Calculated properties

compound & space group & system & theory & remark & result \\
\hline
niobium oxide arsenate & P4/nmm & - & DFT (r2SCAN) & doubtful & electron effective mass 0.46 mₑ \\
Hf$_2$O$_{10}$Sn$_3$ & Cmmm & - & MACE-MPA-0 (machine-learned potential) & - & lowest optical phonon frequency at Γ (imaginary shown as negative) 62.12 cm-1 \\
Na6AsBi & P-6m2 & - & DFT (PBE) & without LO-TO splitting & highest-frequency Γ mode without LO–TO splitting 199 cm-1 \\
zirconium diselenide & - & 2D sheet & DFT (PBE) & - & lowest optical phonon frequency at Γ (imaginary shown as negative) 97.50 cm-1 \\